Simulation summary

r2SCAN meta-GGA predicts that the (10-11) surface of Pt7Ag6 in R-3m (9.0 Å film) has a surface energy of 1.36 J m-2.

r2SCAN meta-GGA predicts that a Sn5SSe4(100) slab in #139 (4.2 Å film) has a surface energy of 0.11 J m-2.

PET-MAD-S 1.6 (machine-learned potential) predicts that a bcc Na(111) slab (14.5 Å film) has a surface energy of 0.29 J m-2. In experiments on Na (bcc, Im-3m), the mean surface energy is 0.273 J/m² (polycrystal, ultrasonic measurement).

r2SCAN meta-GGA predicts that a Pb3SSe2(010) slab in #11 (6.4 Å film) has a surface energy of 0.48 J m-2.

HSE06 hybrid DFT predicts that the (11-20) surface of CdSnS2 in P63mc (10.2 Å film) has a surface energy of 0.12 J m-2.

PET-MAD-S 1.6 (machine-learned potential) gives the (100) surface of Y2RhSi2 in P4/mbm (6.5 Å film) a surface energy of 1.59 J m-2.

SevenNet-0 (machine-learned potential) predicts that a SnHgS2(100) slab in #2 (11.2 Å film) (remark: doubtful) has a surface energy of 0.11 J m-2.

r2SCAN+SOC gives a CsTlTe(11-20) slab in #156 (9.9 Å film) a surface energy of 0.15 J m-2.

TM gives a ScZr2N3(10-10) slab in #164 (8.3 Å film) (remark: doubtful: it includes the strain energy of another functional's geometry) a surface energy of 3.38 J m-2.

OFR2 predicts that a beta′-TiCu4(100) slab (11.6 Å film) (remark: doubtful: it includes the strain energy of another functional's geometry) has a surface energy of 2.24 J m-2.

MACE-MPA-0 (machine-learned potential) gives an IrRhZnSn(110) slab in #216 (6.6 Å film) a surface energy of 1.19 J m-2.

r2SCAN meta-GGA gives a PbTe2(100) slab in #140 (6.9 Å film) a surface energy of 0.26 J m-2.

optB88-vdW predicts that a V3C(010) slab in #63 (12.6 Å film) (remark: doubtful: it includes the strain energy of another functional's geometry) has a surface energy of 3.14 J m-2.

HISS predicts that a NbFeIrAl(110) slab in #216 (4.3 Å film) (remark: doubtful: it includes the strain energy of another functional's geometry) has a surface energy of 1.88 J m-2.

HSE06 hybrid DFT gives a MnGa2O4(110) slab in #12 (5.7 Å film) (remark: not the ground state) a surface energy of 0.80 J m-2.

HSE06 hybrid DFT predicts that a ZrIr2Zn(110) slab in #225 (4.4 Å film) (remark: doubtful: it includes the strain energy of another functional's geometry) has a surface energy of 2.06 J m-2.

WC gives an YRu2Ge2(100) slab in #139 (8.4 Å film) (remark: doubtful: it includes the strain energy of another functional's geometry) a surface energy of 2.11 J m-2.

DFT-LDA predicts that the (010) surface of BaMg5Pt2 in Immm (12.2 Å film) (remark: doubtful: it includes the strain energy of another functional's geometry) has a surface energy of 0.83 J m-2.

DFT (PBEsol) predicts that a Pd2NiSb6(10-10) slab in #162 (11.4 Å film) has a surface energy of 0.80 J m-2.

PET-OMAD-S (machine-learned potential) gives a Pt3SSe3Te2(010) slab in #8 (7.8 Å film) a surface energy of 1.00 J m-2.

DFT (PBEsol) predicts that a LaSnO(100) slab in #129 (8.1 Å film) has a surface energy of 0.70 J m-2.

MS-B86bl predicts that a monoclinic GeO2(001) slab (7.0 Å film) (remark: doubtful: it includes the strain energy of another functional's geometry) has a surface energy of 0.83 J m-2.

r2SCAN+D3(BJ)-ATM predicts that the (110) surface of Cu2SnSSe2 in Cmc21 (17.6 Å film) has a surface energy of 0.51 J m-2.

DFT (PBEsol) predicts that the (110) surface of Ag8In3 in C2/m (7.4 Å film) has a surface energy of 0.92 J m-2.